DFT results

r2SCAN+rVV10 run on I4/mcm Co2B(101) on Pnma Sb2Se3(100) finished: minimum interfacial distance = 2.18 angstrom, interfacial dipole energy = 0.20 eV
r2SCAN+rVV10 run on Pm-3m MgAg(100) on Imm2 Cu2GeTe3(010) finished: work of separation W_sep = 1.10 J/m^2, minimum interfacial distance = 2.66 angstrom, V_CPD = -1.20 eV